First-principles data

| crystal | space group | case | theory | volume [Å³/atom] |
|---|---|---|---|---|
| RhPtGe | F-43m, cubic | - | LDA | 15.5 |
| InGeTe2 | R-3m, rhombohedral | ε_[1-100] = -0.5%, uniaxial | r2SCAN | 28.3 |
| In2GaAlP4 | P3m1, trigonal | at 8 GPa | GAM | 21.3 |
| YMnPb | P63/mmc, hexagonal | - | PBEsol | 21.9 |
| chalcopyrite CdSnAs2 | I-42d | -0.8% biaxial strain in the (110) plane | r2SCAN | 28.1 |
| ReMoB2 | Amm2 | - | HSE06 | 10.0 |
| Ti3NbC2N2 | Cmmm, orthorhombic | - | r2SCAN+SOC | 10.1 |
| LaAu4 | I4/mmm, tetragonal | - | vdW-DF-C09 | 21.1 |